{"compound": "single Sc atom on a freestanding 1L graphene sheet with no defects", "method": "HSE06+rVV10 on r2SCAN+rVV10 geometries", "remark": "the same calculation in r2SCAN+rVV10 missed its lab check", "E_sheet + E_free atom − E_sheet+atom at the most stable site [eV]": 1.20, "transition-state energy for penetration relative to the free atom [eV]": 6.56}
{"compound": "Ga adatom on a free-standing 1H-MoS2 monolayer with two neighbouring V_S2 column vacancies, top and bottom S missing in each", "method": "RPBE on r2SCAN+rVV10 geometries", "remark": "the same calculation in r2SCAN+rVV10 missed its lab check", "E_sheet + E_free atom − E_sheet+atom at the most stable site [eV]": 2.10, "transition-state energy for penetration relative to the free atom [eV]": -0.34, "energy of the lowest-energy site referenced to the adatom on the pristine sheet [eV]": -1.34, "energy at the through-sheet saddle point with respect to an adatom on the defect-free sheet [eV]": 0.42}